Computed values

| Formula | Symmetry | System | Method | Remark | Result |
|---|---|---|---|---|---|
| HfRuP | P-62m | cell and coordinates from the r²SCAN meta-GGA | HSE06 + Boltzmann transport with a constant mean free path | not checked against measurements | transverse orbital magnetoresistance Δρ/ρ (averaged over three axes, with field times mean free path at 100 T nm) 1.5 %; transverse orbital magnetoresistance Δρ/ρ (averaged over three axes, with field times mean free path at 1000 T nm) 31 %; longitudinal orbital magnetoresistance Δρ/ρ (averaged over three axes, with field times mean free path at 100 T nm) 0.70 %; longitudinal orbital magnetoresistance Δρ/ρ (averaged over three axes, with field times mean free path at 1000 T nm) 15 % |
| NH2NH on Ru(10-11) | - | - | optB88-vdW//rev-vdW-DF2 | the same calculation in rev-vdW-DF2 missed its lab check | formation energy (against NH3(g) and H2(g)) -0.11 eV |
| bare Cu(111) slab | - | Hf atom (bonded to 4 O, and to 2 Cu of the surface) of intact adsorbed Hf(OMe)4, coverage = 1.14/nm2 | RPBE ΔSCF on r2SCAN+rVV10 geometries | not checked against measurements; less sure for a transition metal in a compound | core-level Hf 4f7/2 binding-energy shift (relative to Hf bonded to 4 O in gaseous Hf(OMe)4, after adding the adsorbate-free surface's work function) -0.93 eV |
| pair of neutral Si and Sn atoms in vacuum | - | most stable electronic state found, E = 0 for the dissociated atoms | scalar-relativistic MP2 | not checked against measurements; the basis may hold a barely bound electron too tightly | interaction energy (0.45 Å apart) 1772.4 eV |
| 1,3-CHD_ads → cyclo[CCHCH2CH2CHCH]_ads + H_ads on the (0001) facet of Co | - | chd: 1,3-cyclohexadiene | RPBE//rev-vdW-DF2 | not checked against measurements | reaction energy (each species adsorbed separately) 0.22 eV |
| amorphous SiO2 with 4.1 OH per nm² | - | tricarbonyl(cycloheptatriene)molybdenum adsorbed on a full inhibitor layer of acetic acid (bound by AcOH + OH* → C2H3O2* + H2O; 3.4 per nm²), 1.45 nm² cell, gas at 10 Pa | transition-state theory on ωB97M-V//r2SCAN+rVV10 | not checked against measurements; one patch of a glass that a learned potential made; the slab has a lower form; with estimated vibrations | log10 of the equilibrium fractional coverage by the intact molecule, ignoring reactions (250 °C) -7.1 |
| 4H-SiC | P63mc | Hf on C's site, 4H polytype, hexagonal (h) C site, neutral, Hf relaxed off the site, like an interstitial beside a vacancy | DFT (PBEsol) | from a small supercell, whose images affect the defect strongly; rough, as it relaxed to another structure than r2SCAN's; that move may be an artifact of one k-point; rough, as its distortion may be an artifact of one k-point | distance from Hf to C (the nearest C among the neighbors of Hf and of its starting site) 2.30 Å; stretching force constant between Hf and C (the nearest C among the neighbors of Hf and of its starting site) 7.1 eV/Å²; distance from Hf to Si (the 2 nearest Si among the neighbors of Hf and of its starting site) 2.35 Å; stretching force constant between Hf and Si (the 2 nearest Si among the neighbors of Hf and of its starting site) 17.0 eV/Å²; distance from Hf to Si (the 3rd nearest Si among the neighbors of Hf and of its starting site) 2.39 Å; stretching force constant between Hf and Si (the 3rd nearest Si among the neighbors of Hf and of its starting site) 13.7 eV/Å² |
| wurtzite InN | - | indium vacancies, defects of charge -3 at 1 × 10²⁰ cm⁻³, no scattering by free electrons or holes | r2SCAN + T-matrix and Boltzmann transport | this method missed its lab check on dopants that give free carriers; the defect's scattering is probably a little low; a lower structure may have been missed; this charge state may not be the stable one | mean phonon-defect scattering rate (0.5 THz) 0.15 ns⁻¹; mean phonon-defect scattering rate (1 THz) 2.5 ns⁻¹; mean phonon-defect scattering rate (1.5 THz) 14 ns⁻¹; mean phonon-defect scattering rate (2 THz) 60 ns⁻¹; mean phonon-defect scattering rate (3 THz) 100 ns⁻¹; mean phonon-defect scattering rate (4 THz) 120 ns⁻¹ |
| the gas-phase ion-pair formation e⁻ + SiH2(PMe3) → SiH(PMe3)⁺ + H⁻ + e⁻ | - | - | r2SCAN-D4//ωB97X-D3(BJ) | not checked against measurements | thermochemical threshold energy at 0 K 8.88 eV |
| reaction Mo(CH2CHCH2)Cp(CO)2* → Mo(CH2CHCH2)Cp(CO)* + CO* on Mo(110) precovered with 1.7 CH2CHCH2 per nm² | - | cell cross-section 1.75 nm^2 | rev-vdW-DF2 | this method missed its lab check on clean surfaces' barriers; an adsorbed state may be short-lived | activation barrier from the adsorbed reactant 0.13 eV |
| a-InGaZnO (In:Ga:Zn = 2:2:1) | - | O atom (neighbours Ga at 1.88 Å (which has 4 O), Ga at 1.90 Å (5 O), Zn at 2.03 Å (5 O); H at 2.10 Å; 2.1 Å from the defect) at interstitial H (charge 0; as H on metal; nearest metals Zn at 1.7 Å, Ga at 1.9 Å, In at 2.9 Å, Ga at 3.1 Å and In at 3.1 Å) | DFT (r2SCAN) | a learned potential made the glass; the structure isn't a minimum in HSE06; this form is never the stable one in HSE06 | isotropic ¹⁷O hyperfine coupling -51.0 MHz; principal ¹⁷O hyperfine value (smallest in size) -24.0 MHz; principal ¹⁷O hyperfine value (middle in size) -25.0 MHz; principal ¹⁷O hyperfine value (largest in size) -105 MHz |
| bare Ta(110) slab | - | C atom (in C2H3O; bonded to 3 H and C) of reacted acetic acid (split into C2H3O (on Ta) and OH (on Ta)), coverage = 0.81/nm2 | PBEsol ΔSCF on r2SCAN+rVV10 geometries | other products may be lower | core-level C 1s binding energy (from the Fermi level, calibrated to one measured line) 284.76 eV |
| HCOOH* fragmentation step giving HCO* + OH* on an Ir(111) slab | - | - | harmonic transition-state theory on optB88-vdW//rev-vdW-DF2 | the same calculation in rev-vdW-DF2 missed its lab check on barriers | log10 of the forward rate constant in s⁻¹ (200 °C) 7.9; log10 of the forward rate constant in s⁻¹ (300 °C) 8.5; log10 of the forward rate constant in s⁻¹ (400 °C) 9.0; log10 of the backward rate constant in s⁻¹ (300 °C, per site at unit coverages) 10.0; log10 of the reaction probability per collision from the gas (300 °C) -1.8 |
| the gas-phase dissociative ionization e⁻ + SiFClBr2 → SiFClBr + Br⁺ + 2 e⁻ | - | - | B2GP-PLYP-D3(BJ)//ωB97X-D3(BJ) | not checked against measurements | thermochemical threshold energy at 0 K 15.60 eV |
| pair of neutral P and Ta atoms in vacuum | - | spin treatment: unrestricted, state: lowest found | scalar-relativistic r2SCAN | - | net number of unpaired spins (1.3 Å apart) 4; net number of unpaired spins (1.4 Å apart) 4 |
| F-terminated amorphous Al2O3 (7.2 F nm⁻²) | - | intact adsorbed XeF2, coverage = 0.90/nm2 | r2SCAN on r2SCAN+rVV10 geometries | one small patch, and a learned potential made the glass; the surface is metastable, as it has a lower form; at best metastable, as a reacted form is lower | shift of the vacuum level by the adsorbate (relative to the adsorbate-free surface) -0.85 eV |
| p(2×2) asymmetric-dimer model of clean Si(100) | - | recoil ejection of Si from the surface, kick along the outward normal to the Si atom, which has 4 Si-Si bonds to the surface and lies 1.46 Å below the highest atom, 1.18 nm² cell at 0 K | r2SCAN molecular dynamics | this method missed its lab check on differences between elements' cohesive energies; it probably has to squeeze past another atom; from the kinematics of one elastic head-on hit from behind, so not a sputtering threshold | minimum He ion energy to give the threshold recoil 23.4 eV; minimum Ne ion energy to give the threshold recoil 10.5 eV; minimum Ar ion energy to give the threshold recoil 10.5 eV; minimum Kr ion energy to give the threshold recoil 13.6 eV; minimum Xe ion energy to give the threshold recoil 17.6 eV; minimum electron energy to give the threshold recoil 117 keV |
| LuOsB2 | Pnma | r2SCAN structure, axes b < a < c | hybrid DFT (HSE06) | - | ballistic conductance per area (across the (111) plane) 0.186 ×10¹⁵ S/m² |
| Al substituting for Sc at the coincidence interface of Al3Sc(111) with two sheets of graphene | - | one antisite atom per 0.87 nm², matched at 3:16 surface cells, rotated by 30°, graphene strained by 1.8% and 1.8% | r2SCAN+rVV10 | not checked against measurements; an idealized interface, with no sites tried inside the graphene | free-surface segregation energy from a substitutional site in bulk Al3Sc (negative if bound) (antisite atom on the graphene fracture surface) 2.46 eV |
| GaN | P6_3mc | I2-type BSF on (0001) | PBEsol on r2SCAN geometries | - | step in an electron's potential energy across the fault (going towards the cation face) -0.179 eV |
| CCCCC* dissociation into CCCC* and C* on the Al-terminated RuAl(100) surface | - | - | rev-vdW-DF2 | a much lower path may exist | C-C distance in the transition state (breaking bond) 2.14 Å; magnitude of the transition state's imaginary frequency (rigid slab) 281 cm-1; net Bader charge on the adsorbate in the transition state -3.43 e; zero-point correction to the forward barrier -0.06 eV |
| a-InGaZnO (In:Ga:Zn = 4:2:3) | - | In atom (neighbours O at 2.05, 2.07, 2.13 and 2.14 Å; H at 2.00 Å; nearest metal In at 3.30 Å; 2.0 Å from the defect) at interstitial H (charge -1; as H on metal; nearest metals In at 2.0 Å, In at 2.0 Å, In at 2.3 Å, Zn at 3.0 Å and Zn at 3.0 Å) | LAK ΔSCF on r2SCAN geometries | not checked against measurements; a learned potential made the glass; usually not the lowest form at this charge; includes a lasting rearrangement of the glass; without the cell's charged background, about 0.2 eV higher per unit of positive charge | core-level In 3d binding-energy shift (relative to its element's mean in the defect-free film) -0.14 eV |
| the gas-phase dissociative ionization e⁻ + AlH2(NCO) → AlH2⁺ + NCO + 2 e⁻ | - | - | CCSD(T)//ωB97X-D3(BJ) | not checked against measurements | thermochemical threshold energy at 0 K 12.46 eV |
| O vacancy occupied by a single H atom in amorphous In-Ga-Zn-O (In:Ga:Zn = 1:3:6) | - | total charge +1, r(H–Ga) = 1.60 Å, r(H–Zn) = 2.22 Å, r(H···O) = 2.63 Å to the nearest O | DFT (r2SCAN) | a learned potential made the glass; this method's wavenumbers just missed their lab check | highest harmonic wavenumber of H 1750 cm-1; Bader charge of H -0.44 e |